{"formula": "yttrium tantalate", "sg": "No. 115", "observed": "YTaO4 (M fergusonite (monoclinic)): highest zone-centre phonon = 825 cm⁻¹ (Raman-active modes only, Raman spectroscopy)", "xc": "PET-OMat-S (machine-learned potential)", "remark": "without LO-TO splitting", "top zone-centre optical mode [cm-1]": 650}
{"formula": "W3MoS4Se4", "sg": "P3m1", "case": "-1.2% uniaxial strain along [1-100]", "xc": "PBE+D3(BJ)", "cell volume per atom [Å3/atom]": 18}
{"formula": "SnGeSi2S8", "sg": "No. 143", "xc": "DFT-PBE", "CBM effective mass [m_e]": 0.28}
{"formula": "Nb4IrCu3", "sg": "P4/mmm", "xc": "RPBE", "enthalpy of formation [eV per atom]": -0.1}